Calculated properties

| compound | space group | case | theory | remark | ⁶⁹Ga principal hyperfine coupling constant (smallest in magnitude) [MHz] | middle principal value of A(⁶⁹Ga) by magnitude [MHz] | gallium-69 hyperfine parameter along the principal axis of strongest coupling [MHz] |
|---|---|---|---|---|---|---|---|
| wurtzite GaN | P63mc, no. 186 | complex formed by zinc substituting for gallium and magnesium substituting for gallium, charge -1, spin 1/2, about C1 symmetry, nucleus: Ga with 4 N at 1.93 to 1.95 Å, 3.64 Å from the atom with the most spin | HSE06 | the isotropic part lacks core polarization | -20.8 | -21.7 | -22.4 |